Simulation summary

LC-ωPBE-D3(BJ)/SMD//B3LYP-D4 run on F⁻-assisted hydrolysis of the Si–O bond in Si(OSiH3)2(OH)-OSiH3 (SiO2 cluster model) in aqueous solution, 3 extra explicit H2O, [etchant] = 1 M, associative pathway (remark: this method missed its lab check) finished: Gibbs free energy of association of the separated reactants into the reactant complex at 25 °C = 24.2 kJ/mol, Gibbs energy of activation Δ‡G for TS1 measured from the isolated reactants (formation of the Si-O bond, 25 °C) = 63.2 kJ/mol, ΔG of the first intermediate (adduct) vs. separated reactants at 25 °C = 56.9 kJ/mol, Gibbs free energy of TS2 (2 H transfers) relative to the separated reactants at 25 °C = 70.4 kJ/mol, Gibbs free energy of the second intermediate (adduct) relative to the separated reactants at 25 °C = 62.6 kJ/mol, Gibbs energy of the third reaction intermediate (adduct) minus the summed Gibbs energies of the individual reactants at 25 °C = 68.1 kJ/mol
CCSD(T)//ωB97X-D3(BJ) run on gas-phase electron-impact dissociative ionization SnH2(OH2) + e⁻ → H⁺ + SnH(OH2) + 2e⁻ (remark: not checked against measurements) finished: 0 K thermochemical limit for the reaction = 16.35 eV
ωB97X-D3(BJ) run on gas-phase metathesis [NiCl2(tmeda)] + AlH3 → [NiHCl(tmeda)] + AlH2Cl, tmeda: tetramethylethylenediamine finished: bond length r(Ni–Cl) (reactant 1, reacting bond) = 2.21 Å, Ni–Cl Mayer bond order in the first reactant (reacting bond) = 0.83, Ni Hirshfeld charge (first reactant) = 0.28 e, reacting Al-H bond distance in reactant 2 = 1.59 Å, Mayer bond index for the Al-H bond that reacts in the second reactant = 0.95, Hirshfeld charge on Al in the second reactant = 0.49 e
DFT-PBEsol run on HfO2, tetragonal, S.G. P42/nmc, cation sites 12.5% In and 12.5% Nb, cell and ions relaxed to zero stress, single Hf24In4Nb4O64 SQS cell (remark: not checked against measurements; the tetragonal cell is distorted, and is tetragonal only on average) finished: shortest lattice parameter of the pseudocubic cell = 5.055 Å, second-longest pseudocubic lattice parameter = 5.072 Å, longest pseudocubic axis = 5.218 Å